DFT results

* otherwise clean Si(001)-2×1, with its top layer of Ge, reaction Ga(C2H5)2* → GaC2H5* + H* + C2H4(g) (β-hydride elimination; the group's β H atom goes to a surface Ge atom that is three or more bonds from its site) at the two atoms of one dimer (Ge-Ga(C2H5)2 and Ge-H), 2.36 nm² cell: r2SCAN+rVV10 (remark: the surface rearranged as it relaxed) change in the cell's outward dipole (at the transition state, from the surface before the step) 0.21 e Å, Hirshfeld charge of the reacting Ge atom (at the transition state) 0.06 e, Hirshfeld charge of the reacting Ga atom (at the transition state) 0.27 e, Hirshfeld charge of the reacting H atom (at the transition state) -0.04 e, change in the cell's outward dipole (after the step, with any gaseous product gone, from the surface before the step) -0.06 e Å
* (2×1) Ge(100) with one hydrogen atom chemisorbed on each atom of the surface dimers, etch step (*Ge)2Ge(OH)2 + HF(g) → (*Ge)GeF(OH)2 + *GeH (HF breaking the Ge-Ge back bond; once the site has reacted with 1 H2O), 1.28 nm² cell: r2SCAN+rVV10 change in the cell's outward dipole (at the transition state, from the surface before the step) 0.06 e Å, Hirshfeld charge of the reacting F atom (at the transition state) -0.19 e, Hirshfeld charge of the reacting H atom (at the transition state) 0.02 e, change in the cell's outward dipole (with the products adsorbed, from the surface before the step) -0.06 e Å